Computed values

With r2SCAN+rVV10, we obtain for tetragonal SnLa2Se in I41/amd a magnetization M of 0.00 μB per atom. Calculations on the LaGaO3–LaAl0.75Y0.25O3 heterointerface, pseudomorphic on NdGaO3(001) with a dielectric-dependent hybrid with spin–orbit coupling (remark: this method failed a lab check: barrier for electrons) yield a conduction-band offset (LaAl0.75Y0.25O3 minus LaGaO3) of 0.423 eV.